First-principles data

GGA-PBEsol run on C15 CaAl₂ finished: Poisson's ratio (Voigt–Reuss–Hill average) = 0.197, polycrystalline longitudinal sound velocity = 6.924 km/s, transverse sound velocity vt of the polycrystalline aggregate = 4.253 km/s, elastic Debye temperature θD = 507.1 K
GGA-PBEsol run on zinc-blende GaP [No. 216] finished: Poisson's ratio (Voigt–Reuss–Hill average) = 0.242, estimated Vickers hardness (empirical correlation) = 7.955 GPa, polycrystalline longitudinal sound velocity = 6.103 km/s, transverse sound velocity vt of the polycrystalline aggregate = 3.561 km/s, elastic Debye temperature θD = 432.3 K; vs experimental value: Poisson's ratio 0.31 (single crystal), hardness 9.22 GPa (zincblende), longitudinal speed of sound 6.32 km/s (298 K), transverse speed of sound 3.75 km/s, Debye temperature 445 K (cubic, 300 K)